At the ωB97M-V/SMD//B3LYP-D4 with no outer waters level, [Ti(C3H6NO3)(OH)3(H2O)] in water (distorted octahedral, singlet, ligand bound by 1 amine N and 1 carboxyl O, protonated at alcohol O; ligand, in any protonation state: L-serinate) shows a Ti–ligand Wiberg bond order (carboxyl O donor) of 0.47, a WBI(Ti–N_amine) of 0.33, a smallest Ti–O(hydroxide) Wiberg bond index (WBI) of 0.93, a maximum Ti–OH Wiberg bond index of 0.96 and a Wiberg bond order between Ti and coordinated water of 0.25.